First-principles data

With r2SCAN meta-GGA, we obtain for Tl2Ba2CaCu2O8 (I4/mmm) an E_f of -1.71 eV per atom.

Calculations on GaZnCa (No. 194) with r2SCAN meta-GGA yield an E_f of -0.46 eV per atom.

Calculations on NpI2F (No. 160) with r2SCAN+rVV10 yield an E_f of -2.39 eV per atom.

Calculations on ordered Ta0.3Nb0.7 (No. 12) with r2SCAN meta-GGA yield an E_f of 0.00 eV per atom.

With r2SCAN+rVV10, we obtain for C8H6Br2O4 (No. 14) an E_f of -0.26 eV per atom.

With r2SCAN meta-GGA, we obtain for Ag2MoI4O14 (C2/c) an E_f of -0.63 eV per atom.

Calculations on Pd3Ca (No. 139) with r2SCAN meta-GGA yield an E_f of -0.51 eV per atom.

Calculations on NpO2Br2 (No. 139) with r2SCAN+rVV10 yield an E_f of -2.10 eV per atom.

Calculations on ZnCu2Ca6 (No. 71) with r2SCAN meta-GGA yield an E_f of -0.07 eV per atom.

Calculations on YPtGa2 (Cmcm) with r2SCAN meta-GGA yield an E_f of -1.02 eV per atom.

Calculations on Pt3CuZn4 (I4/mmm) with r2SCAN meta-GGA yield an E_f of -0.51 eV per atom.

Calculations on RbK3Zn4Cl12 (R32) with r2SCAN+rVV10 yield an E_f of -1.69 eV per atom.

Calculations on PtRh (No. 123) with r2SCAN meta-GGA yield an E_f of -0.02 eV per atom.

With r2SCAN meta-GGA, we obtain for ZnZr3O (No. 63) an E_f of -1.33 eV per atom.

With r2SCAN meta-GGA, we obtain for Zr8C3P2N3 (No. 164) an E_f of -1.45 eV per atom.

With r2SCAN+rVV10, we obtain for C12H8Br2CoN4 (No. 2) an E_f of 0.01 eV per atom.

Calculations on Hf2ScCaN4 (No. 74) with r2SCAN meta-GGA yield an E_f of -1.94 eV per atom.

With r2SCAN+rVV10, we obtain for In2RaI8 (No. 12) an E_f of -0.96 eV per atom.

With r2SCAN meta-GGA, we obtain for RaLi3P2 (No. 12) an E_f of -0.89 eV per atom.

With r2SCAN meta-GGA, we obtain for AlCu3Sr4 (No. 25) an E_f of -0.06 eV per atom.

Calculations on Rh2Sc4Y (No. 11) with r2SCAN meta-GGA yield an E_f of -0.54 eV per atom.

Calculations on Nd4CuTe5O15Cl3 (No. 5) with r2SCAN meta-GGA yield an E_f of -2.12 eV per atom.

With r2SCAN+rVV10, we obtain for HoCl2F (Immm) an E_f of -3.28 eV per atom.

With r2SCAN+rVV10, we obtain for C3H8N4O2S (No. 14) an E_f of -0.44 eV per atom.

With r2SCAN+rVV10, we obtain for simple cubic Bi (Pm-3m) an E_f of 0.05 eV per atom.

With r2SCAN meta-GGA, we obtain for PbSr2 (No. 62) an E_f of -0.72 eV per atom.

With r2SCAN meta-GGA, we obtain for CuRh3Ni2 (No. 15) an E_f of 0.06 eV per atom.

Calculations on LiTl2NpSe4 (P2/m) with r2SCAN+rVV10 yield an E_f of -1.00 eV per atom.

Calculations on Np3CuK4O12 (No. 139) with r2SCAN meta-GGA yield an E_f of -2.57 eV per atom.

Calculations on GaRu4Ti5 (No. 123) with r2SCAN meta-GGA yield an E_f of -0.74 eV per atom.

Calculations on Hf3CrSe6 (No. 148) with r2SCAN meta-GGA yield an E_f of -1.36 eV per atom.

Calculations on Pt2BaAs2 (No. 12) with r2SCAN meta-GGA yield an E_f of -0.82 eV per atom.